Simulation summary

At the SevenNet-l3i5+D3(BJ) (machine-learned potential) level, InN$_2$Y (space group No. 12) shows a Hill shear modulus of 84.48 GPa, an aggregate Young's modulus Y (VRH) of 215.5 GPa, a Poisson's ratio from the Hill-averaged bulk and shear moduli of 0.276, a polycrystalline longitudinal elastic wave velocity v$_l$ of 6.209 km s⁻¹, a polycrystalline shear wave velocity of 3.456 km s⁻¹ and a Debye temperature (elastic) of 480.0 K.
According to HSE06+BSE, Bi2LaGaO6 (space group R3) (on the lattice of Bi2LaAlO6) has a reflectivity R(λ = 589 nm) of 19.57 % and an index of refraction at 589 nm of 2.587.